We ran harmonic transition-state theory on optB88-vdW//rev-vdW-DF2 on breakdown of Ru(CH2CHCHCH2)(CO)3* into Ru(CO)3* and CH2CHCHCH2* on an Ru(0001) surface carrying a preadsorbed H layer of 10.1 atoms per nm² (A = 1.59 nm²) (remark: the same calculation in rev-vdW-DF2 missed its lab check on clean surfaces' barriers; a ligand is bound by another atom than usual; the barrier may be too high, as the path starts above the reactants' lowest state; the search may have missed a lower arrangement of the layer; no saddle was found on the path; may be too fast, as any rise to the separated fragments isn't counted) and found that its log10 k_fwd (s⁻¹) at 200 °C is 6.2, its log10 k_fwd (s⁻¹) at 300 °C is 7.7 and its log10 k_fwd (s⁻¹) at 400 °C is 8.8. When the reaction Ir(cod)(Cp)* → Ir(cyclo[CCH2CH2CHCHCH2CH2CH])(Cp)* + H* on Ir(211) precovered with 7.7 NH per nm² (1.82 nm² cell, cod: 1,5-cyclooctadiene) is calculated with harmonic transition-state theory on optB88-vdW//rev-vdW-DF2 (remark: the same calculation in rev-vdW-DF2 missed its lab check on clean surfaces' barriers; an adsorbate's ring lies on the surface, and has nearly left its metal; may be too fast, as any rise to the separated fragments isn't counted), the log10 k_fwd (s⁻¹) at 200 °C is 6.3, the log10 k_fwd (s⁻¹) at 300 °C is 7.7 and the log10 k_fwd (s⁻¹) at 400 °C is 8.7. When breakdown of RhH(PF3)4* into RhH(PF3)3* and PF3* on an Rh(111) surface carrying a preadsorbed H layer of 7.6 atoms per nm² (A = 1.57 nm²) is calculated with harmonic transition-state theory on optB88-vdW//rev-vdW-DF2 (remark: the same calculation in rev-vdW-DF2 missed its lab check on clean surfaces' barriers; may be too fast, as any rise to the separated fragments isn't counted), the log10 k_fwd (s⁻¹) at 200 °C is 12.4, the log10 k_fwd (s⁻¹) at 300 °C is 12.4, the log10 k_fwd (s⁻¹) at 400 °C is 12.4 and the log10 of the reactive sticking probability at 300 °C, assuming no blocking by the layer is 0.0. When the reaction Mo(CH2CHCH2)Cp(CO)2* + O* → MoCp(CO)2* + CH2CH(CH2)O* on Mo(321) is calculated with harmonic transition-state theory on r²SCAN+rVV10//rev-vdW-DF2 (remark: the same calculation in rev-vdW-DF2 missed its lab check on barriers; an adsorbate's ring lies on the surface, and has nearly left its metal; the path may rise further; the barrier may be far too high, as the path may not begin at the reactant's lowest pose; only an estimate, as no saddle converged), the common logarithm of the rate constant of the forward reaction in s⁻¹ per site, at 200 °C and unit coverages is -7.7, the common logarithm of the rate constant of the forward reaction in s⁻¹ per site, at 300 °C and unit coverages is -4.0 and the common logarithm of the rate constant of the forward reaction in s⁻¹ per site, at 400 °C and unit coverages is -1.4.